Simulation summary

compound & symmetry & case & functional & remark & result \\
\hline
LiTaO3 & R3c & LiNbO3-type structure, in biaxial tension in (11-20), equal strains in the plane, free along its normal & GGA-PBEsol & the structure may change to another form before the highest stress; past the first instability in r2SCAN & average in-plane true stress at 17% biaxial strain 15.8 GPa; average in-plane true stress at 18% biaxial strain 13.4 GPa \\
GeTe & R3m & polar rhombohedral structure, in biaxial tension in (11-20), equal strains in the plane, free along its normal & RPBE & - & average in-plane true stress at 0.8% biaxial strain 0.40 GPa; average in-plane true stress at 2% biaxial strain 0.93 GPa; average in-plane true stress at 4% biaxial strain 1.60 GPa; average in-plane true stress at 6% biaxial strain 2.06 GPa \\
aluminum arsenide (AlAs) & F$\bar{4}$3m & in biaxial tension in (110), equal strains in the plane, free along its normal & r²SCAN & - & average in-plane true stress at 12% biaxial strain 13.0 GPa; average in-plane true stress at 14% biaxial strain 13.8 GPa; average in-plane true stress at 16% biaxial strain 14.2 GPa; average in-plane true stress at 18% biaxial strain 14.2 GPa; average in-plane true stress at 20% biaxial strain 14.0 GPa; average in-plane true stress at 22% biaxial strain 13.5 GPa \\
cobalt (Co) & P6$_{3}$/mmc & in biaxial tension in (0001), equal strains in the plane, free along its normal & r²SCAN & - & average in-plane true stress at 9% biaxial strain 21.2 GPa; average in-plane true stress at 9.5% biaxial strain 21.5 GPa; average in-plane true stress at 10% biaxial strain 21.7 GPa; average in-plane true stress at 10.6% biaxial strain 21.8 GPa; average in-plane true stress at 11.1% biaxial strain 21.9 GPa; average in-plane true stress at 12% biaxial strain 21.8 GPa \\